crystal; symmetry; case; method; remark; result
Ru(CH3CH(CH2)CH3)Cl(CO)3(ads) → Ru(CH3C(CH2)CH3)Cl(CO)3(ads) + H(ads) on RuAl(110) (Al/Ru-terminated); -; -; optB88-vdW//rev-vdW-DF2; "this method puts whole depositions too far uphill; a ligand is bound by another atom than usual"; reaction energy at infinite separation of the adsorbed species -0.49 eV
monoclinic HfO2; -; complex formed by Hf-site Sn and Hf-site Ba (Sn_{Hf}–Ba_{Hf}), charge -1, spin 1/2, about C1 symmetry, nucleus: Hf with 8 O at 2.05 to 2.85 Å, 2.14 Å from the atom with the most spin; PBEsol on HSE06 geometries; the isotropic part lacks core polarization; "¹⁷⁷Hf isotropic hyperfine parameter a_iso -9.01 MHz; axial part (A∥ − A_iso)/2 of the ¹⁷⁷Hf hyperfine tensor -0.41 MHz"
h-BN; P63/mmc; Be on B's site next to N on B's site, at the measured lattice, charge 0, spin 1/2, about Cs symmetry, nucleus: B with 3 N at 1.43 to 1.48 Å, 2.47 Å from the atom with the most spin; DD-PBE0 on HSE06 geometries; -; "isotropic hyperfine parameter a for ¹¹B -3.05 MHz; ¹¹B anisotropic hyperfine constant b (A∥ = a + 2b) 0.71 MHz; ¹¹B quadrupolar coupling constant C_Q 3.46 MHz; Voronoi spin population of the atom 0.009 electrons"
CHCHCHCCH* + O* → CHCCHCHC* + OH* on Cu(111); -; -; r2SCAN+rVV10//rev-vdW-DF2; not checked against measurements; reaction energy at infinite separation of the adsorbed species -0.10 eV
alpha-Al2O3; R-3c; complex formed by O-site Cl and O-site Cl (Cl_{O}–Cl_{O}), charge +1, spin 1/2, about C1 symmetry, nucleus: Al with 6 O at 1.93 to 2.01 Å, 2.63 Å from the atom with the most spin; PBEsol on HSE06 geometries; "this charge is never the stable one; the isotropic part lacks core polarization"; "isotropic component of the aluminum-27 hyperfine interaction 245 MHz; ²⁷Al anisotropic hyperfine constant b (A∥ = a + 2b) 13.4 MHz"
amorphous In-Ga-Zn-O (In:Ga:Zn = 2:3:1); -; O atom (neighbours Ga at 1.94 Å (which has 5 O), Ga at 2.06 Å (5 O), In at 2.23 Å (5 O), In at 2.37 Å (6 O)), melt-quench model no. 8, without defects, 1 eV smearing, energy calibration from the experimental ZnO peak position; r2SCAN with a full core hole; "not checked against measurements; a learned potential made the glass"; "X-ray absorption cross-section σ at O K-edge peak 1 of 4 1.42 Mb; O K-edge XAS peak cross-section (peak 2 of 4) 0.71 Mb; O K-edge XAS peak height (absolute cross section, 3rd of 4 peaks) 0.68 Mb; oxygen K-edge X-ray absorption cross section at peak 4 of 4 0.38 Mb"
N on Si's site near the interface of pseudomorphic Si0.75Ge0.25 on Si(001); -; 7.9 Å into the Si0.75Ge0.25 from interface 1; r²SCAN; "one site in one model; shallow levels aren't counted"; "lowest-energy charge state with the Fermi level at the Si0.75Ge0.25 valence band edge 0.00 e; q(E_F = E_CBM), Si0.75Ge0.25 -1 e"
monoclinic ZrO2; P2_1/c; complex formed by Zr-site Ga and O-site C (Ga_{Zr}–C_{O}), defect charge +2, O site with CN = 3, C1 point symmetry; r²SCAN; -; "average distance between the defect C atom and 2 neighboring O atoms 1.338 Å; net μ_spin 1 μ_B"
ordered Hf0.5Zr0.5O2; Pc; complex formed by the Zr vacancy and Hf-site W (V_{Zr}–W_{Hf}), polar orthorhombic phase, Hf and Zr in alternate (001) planes, charge -1, spin 1/2, about C1 symmetry, nucleus: Zr with 7 O at 2.04 to 2.31 Å, 3.22 Å from the atom with the most spin; PBEsol on HSE06 geometries; "this charge is never the stable one; the isotropic part lacks core polarization"; anisotropic component (A∥ − A_iso)/2 of the ⁹¹Zr hyperfine tensor -0.17 MHz
oxygen vacancy with added nitrogen near the interface between Si4O5N2 and (001) silicon; -; 0.3 Å from interface 1 on the amorphous Si4O5N2 side; TASK; "one site in one model; one charge is only metastable; the same calculation in HSE06 missed its lab check"; "Fermi energy relative to the Si VBM at which charge states +1 and 0 are equally stable -0.41 eV; Fermi energy relative to the Si VBM at which charge states 0 and -1 are equally stable -0.11 eV"
N on O's site with added H near the interface of amorphous HfO2 on amorphous InGa3Zn2O8; -; 2.3 Å into the amorphous InGa3Zn2O8 from interface 1; HISS; "one site in one model; shallow levels aren't counted; the passivant doesn't stay bonded at the defect; includes a wider rearrangement of the stack; a more oxidized form may be more stable; its depth differs with its charge"; "stable charge state q at E_F = E_V (amorphous InGa3Zn2O8) 6 e; thermodynamically stable charge state for E_F at the a-InGa3Zn2O8 CBM 0.00 e"
Si(110), with one H on each top Si atom; -; "etch step (*Si)Si(OH)3 + H2O(g) + NH3(g) → *SiH + NH3(g) + Si(OH)4(g) (H2O breaking the last Si-Si back bond, with NH3 as the proton's relay; once the site has reacted with 2 H2O), 1.25 nm² cell"; r2SCAN+rVV10; "this method missed its lab check on barriers; a higher saddle may lie on the way; may include the relief of strain in an etched pit; the saddle covers only a later part of the step; the saddle covers only part of the step"; transition-state energy relative to the adsorbed products 2.23 eV
β-Si3N4(0001) with 6.0 NH2 and 6.0 NH per nm²; -; "C atom (in C9H24HfN3; bonded to 3 H and N; C-N 1.46 Å; one of 2 alike) of the adsorbed product of the step N-H* + Hf(NEtMe)4 → N-Hf(NEtMe)3* + HNEtMe, coverage 0.67 per nm²"; PBEsol ΔSCF on r2SCAN+rVV10 geometries; "not checked against measurements; the product may have lower forms"; C 1s core-level shift (CLS) vs. C bonded to 3 H and N in gas-phase TEMAH, averaged over 4 such atoms -1.62 eV
gaseous P(NEt2)2(OH); -; name: bis(diethylamino)(hydroxy)phosphine; PBE0-D3(BJ)//ωB97X-D3(BJ); not checked against measurements; "vertical ionisation energy (VIE) 7.11 eV; IP_ad 6.79 eV"
InGaZnO4 (R3m) with Sb on 4% of the Zn sites (4.9×10²⁰ cm⁻³); -; crystal with Ga and Zn in separate layers, periodic array of neutral dopants, at the undoped r2SCAN lattice, site symmetry m, no spin-orbit coupling; LAK on r2SCAN geometries; the same calculation in HSE06 missed its lab check; "theoretical shift in band-gap energy when the undoped host is given as many electrons, balanced by a uniform positive background charge 0.006 eV; increase in the optical gap ΔE_g,opt (undoped host, equal electron density in jellium) 0.773 eV; optical effective mass m*_opt of the dopant-free host with as many extra electrons and a uniform neutralizing background 0.359 m_0; Drude plasma frequency of the pristine host with the same electron concentration and a uniform compensating background 1.37 eV"
gaseous Ni(CO)3(NH3); -; name: amminetricarbonylnickel; CCSD(T)//ωB97X-D3(BJ); not checked against measurements; "AEA (anion consists of loosely bound fragments) 0.48 eV; vertical photodetachment energy of the anion (loosely associated fragments) 1.27 eV"
H interstitial in amorphous In-Ge-O (In:Ge = 5:1); -; E_F at the CBM, referenced to ½H2; HSE06; "a learned potential made the glass; not checked against measurements"; "inter-sample standard deviation of the defect formation energy at its most stable site, charge +1 0.26 eV; standard deviation across samples of the formation energy at the most stable site in charge state -1 (hydride only for charge -1) 0.18 eV"
(0001)-oriented crystalline SiO2 (α-quartz) with 9.7 geminal surface hydroxyls per nm²; -; "surface Si atom (bonded to 3 O, and to S of the adsorbate; 1.0 Å below the adsorbate-free surface's top heavy atom) beside reacted atomic S (turned into HOS (with OH from the slab, on Si)), surface concentration Γ = 0.70 nm⁻²"; r2SCAN on r2SCAN+rVV10 geometries; other products may be lower; "net Bader charge of the silicon atom in the ground state 3.09 e; Bader atomic charge q(Si) in the core-hole final state, hole charge counted 2.83 e"
Si2Cl6* → 2 SiCl3* on Si-terminated CoSi2(111) with 1.8 PF3/nm² preadsorbed; -; surface cell area 1.12 nm²; optB88-vdW//rev-vdW-DF2; "the same calculation in rev-vdW-DF2 missed its lab check on clean surfaces' barriers; a lower path, on which other bonds change too, may exist; only an estimate, as no saddle converged"; "forward activation barrier from the adsorbed reactant 2.08 eV; TS energy vs. gas-phase reactant 1.25 eV"
amorphous ternary oxide containing gallium and zinc in a mole ratio of 1 to 1; -; "Zn atom (bonded to 3 O and 1 H; to 3 O without the defect; 1.70 Å from the defect) at an O vacancy holding one H (charge -1; as H on metal; the missing O was bonded to 1 Ga and 3 Zn; nearest metals Zn at 1.7 Å, Zn at 1.9 Å, Ga at 2.2 Å, Zn at 2.6 Å and Ga at 3.2 Å)"; HSE06 on r2SCAN geometries; "such values missed their lab check; a learned potential made the glass; metals trap two of the electrons"; nuclear quadrupole coupling constant C_Q of ⁶⁷Zn 25.5 MHz
vapor-phase conversion of YCl3 to Y((CH3)3CNH)Cl2 by protonolysis with (CH3)3CNH2 (byproduct HCl); -; -; collision-limit rate theory on PW6B95-D3(BJ)//ωB97X-D3(BJ); "the same calculation in ωB97M-V missed its lab check on rates; no saddle was found, and the real rate may be far lower; the pair may be trapped as a complex"; "log10 k_∞ at 100 °C (upper limit, k_∞ in cm³ molecule⁻¹ s⁻¹) -25.5; log10 k_∞ at 200 °C (upper limit, k_∞ in cm³ molecule⁻¹ s⁻¹) -22.3; log10 k_∞ at 300 °C (upper limit, k_∞ in cm³ molecule⁻¹ s⁻¹) -20.1; log10 k_∞ at 400 °C (upper limit, k_∞ in cm³ molecule⁻¹ s⁻¹) -18.6"
hydroxylated bixbyite In2O3(111), with 3.4 bridging OH per nm²; -; etch step *In + *OH + HF(g) + NH3(g) → *In-F + H2O(g) + NH3(g) (HF turning OH into H2O, with NH3 as the proton's relay), 1.78 nm² cell; r2SCAN+rVV10; -; outward surface dipole change per cell from before to after the step, with any gas-phase product removed -0.11 e Å
reaction Cu(iPr-amd)* → Cu(CH3CH(CH3)NC(CH2)NCH(CH3)CH3)* + H* on Al/Cu-terminated η2-CuAl(001) (axes b < c < a); -; iPr-amd: N,N'-diisopropylacetamidinate; harmonic transition-state theory on r2SCAN+rVV10//rev-vdW-DF2; the same calculation in rev-vdW-DF2 missed its lab check on barriers; "log10 of the forward rate coefficient in s⁻¹ at 200 °C 1.6; log10 of the forward rate coefficient in s⁻¹ at 300 °C 3.6; log10 of the forward rate coefficient in s⁻¹ at 400 °C 5.0; base-10 logarithm of the per-site reverse rate constant in s⁻¹ at 300 °C and unit coverages 5.4; log10 of the reactive sticking coefficient at 300 °C 0.0"
Ge(111), with one H on each top Ge atom; -; etch step (*Ge)Ge(OH)3 + H2O(g) → *GeH + Ge(OH)4(g) (H2O breaking the last Ge-Ge back bond), 1.25 nm² cell; HSE06-D3(BJ)//r2SCAN+rVV10; r2SCAN+rVV10 missed its lab check on barriers; "intrinsic activation barrier (referenced to the adsorbed reactants) 1.86 eV; transition-state energy relative to the separated reactants 1.38 eV; transition-state energy relative to the adsorbed products 1.16 eV"
single tantalum atom on the (100) face of aluminum; -; -; r2SCAN+rVV10; "this method missed its lab check on metal adatoms; a lower site may have been missed; the adatom is metastable, as it's lower once it enters or rearranges the surface"; adsorption energy relative to the free atom (negative = bound) -5.165 eV
Au; Fm-3m; one fluorine atom captured by a single vacancy; PBEsol on rescaled r2SCAN geometries; "not checked against measurements; it has a very soft mode at the vacancy, so its vibrations are rough"; "base-10 logarithm of the number of vacancies per host atom needed to bind half of the fluorine atoms at 100 °C -25.2; base-10 logarithm of the number of vacancies per host atom needed to bind half of the fluorine atoms at 400 °C -14.6; base-10 logarithm of the number of vacancies per host atom needed to bind half of the fluorine atoms at 800 °C -9.7"
product adduct in the gas-phase ligand-exchange reaction of TiH3F with SiH4 to give TiH4 and SiH3F; -; singlet spin state; PW6B95-D3(BJ)//ωB97X-D3(BJ); not checked against measurements; ΔH_298 with respect to the isolated reactants 44.0 kJ/mol
encounter complex in the gas-phase protolytic reaction of BCl(OH)2 with H2O yielding B(OH)3 and HCl; -; singlet spin state; r2SCAN-D4//ωB97X-D3(BJ); not checked against measurements; ΔH_298 with respect to the isolated reactants -30.7 kJ/mol
CuAl2; I4/mcm; randomly distributed substitutional Sn on Al sites, 37% of Al sites, equivalent to 24.8 per 100 total lattice sites; GGA-PBEsol; -; "density ρ 6.22 g/cm3; volume change relative to the perfect crystal with the same number of lattice sites (uncertainty at least 0.5 percentage points) 14.0 %"
SiH3SiHSiH3 adsorbed on Si-terminated PtSi(011) (axes b < a < c) precovered with 5.1 F per nm²; -; 1.58 nm² cell; optB88-vdW//rev-vdW-DF2; the same calculation in rev-vdW-DF2 missed its lab check on clean surfaces; "formation energy w.r.t. SiH4(g) + H2(g) -0.48 eV; shift in adsorption energy vs. the clean surface (positive if weaker) 0.71 eV"
MgO; Fm-3m; Re on Mg's site, charge -1, no free-carrier scattering, 1e20 defects/cm³; r2SCAN + T-matrix and Boltzmann transport; "this method missed its lab check on dopants that give free carriers; the defect's scattering is probably a little low"; κ_L (300 K, defect IFC perturbation only) 37.8 W/(m K)
cubic Y2O3; Ia-3; Fe on Y's site, charge -2, spin 3/2, on the Y site with 6 O at a mean 2.28 Å, about C1 symmetry, nucleus: Y with 6 O at 2.23 to 2.35 Å, 3.27 Å from the atom with the most spin; r2SCAN on HSE06 geometries; -; Voronoi spin population of the atom -0.057 electrons